| crystal | space group | system | theory | remark | result |
|---|---|---|---|---|---|
| single Li atom inserted into the a-Si:H network at 10 at.% H | - | charge +1, Fermi level at mid-gap, mean over cells' lowest sites | DD-PBE0 on r2SCAN geometries | not checked against measurements; a learned potential made the glass; the glass settled further in some cells | solution energy (against a free Li atom) -2.32 eV |
| cubic zirconium(III) nitride | Fm-3m | Ta interstitial | RPBE on r2SCAN geometries | not checked against measurements | solution energy (against bulk Ta) 10.32 eV |
| Cu | Fm-3m | F trapped at a vacancy, F next to 12 Cu, including the vacancy's formation, F taken from F2 gas | r2SCAN+rVV10 on rescaled r2SCAN geometries | not checked against measurements; it has a very soft mode at the vacancy, so its vibrations are rough | solution energy (with zero-point energy from r2SCAN) -0.75 eV |
| cubic cobalt disilicide | Fm-3m | substitutional Mg impurity at the Co site, rich limits set by the pure elements or spontaneous vacancies, ignoring other compounds | DFT-r2SCAN | not checked against measurements | solution energy (Co-rich, Mg from bulk Mg) 3.60 eV; solution energy (Si-rich, Mg from bulk Mg) 2.37 eV |
| interstitial Ir in amorphous Al2O3 | - | charge -1, Fermi level at mid-gap, mean over cells' lowest sites | PBEsol on r2SCAN geometries | not checked against measurements; a learned potential made the glass | solution energy (against bulk Ir) 4.67 eV; solution energy (against a free Ir atom) -3.70 eV |
| interstitial Cu in amorphous TeO2 | - | charge +2, Fermi level at mid-gap, mean over cells' lowest sites | PBEsol on r2SCAN geometries | not checked against measurements; a learned potential made the glass | solution energy (against bulk Cu) 0.85 eV; solution energy (against a free Cu atom) -3.22 eV |
| tetragonal titanium trialuminide | I4/mmm | one C atom captured by the Al monovacancy, the lowest of the inequivalent Al sites, C next to 2 Ti and 3 Al, including the vacancy's formation, C taken from diamond, removed Al referred to the pure element | RPBE on rescaled r2SCAN geometries | not checked against measurements | solution energy (without zero-point energy) 2.22 eV |
| extra Cu atom in OSG (SiCOH) with a CH3:Si ratio of 1:3 | - | charge +1, Fermi level at mid-gap, mean over cells' lowest sites | DD-PBE0 on r2SCAN geometries | not checked against measurements; the glass is a bond-switching model | solution energy (against a free Cu atom) -1.77 eV |
| SiO2 in a low-density amorphous state | - | one CH4 molecule, at one cell's lowest site, centred 3.45 Å from the nearest atom of the undisturbed glass, closest contact H to O 2.72 Å | rev-vdW-DF2 on r2SCAN+rVV10 geometries | not checked against measurements; the glass is a bond-switching model | solution energy (from the free gas, negative if bound) -0.28 eV |
| tetragonal copper dialuminide | I4/mcm | one B atom captured by the Al monovacancy, B next to 4 Al and 4 Cu, including the vacancy's formation, B taken from B2H6 with release of H2, removed Al referred to the pure element | RPBE on rescaled r2SCAN geometries | not checked against measurements | solution energy (without zero-point energy) 2.10 eV; solution energy (with zero-point energy from r2SCAN) 1.74 eV |
| an extra Mo atom in hydrogenated amorphous silicon nitride (SiN:H) with 20% H | - | charge +3, Fermi level at mid-gap, mean over cells' lowest sites | HSE06 on r2SCAN geometries | not checked against measurements; the glass is a bond-switching model; the guest binds to a flaw of the glass in some cells | solution energy (against a free Mo atom) -0.17 eV |
| TaSi2 | P6222 | Li on Ta's site | DFT-r2SCAN | not checked against measurements | solution energy (against bulk Li and bulk Ta) 2.29 eV |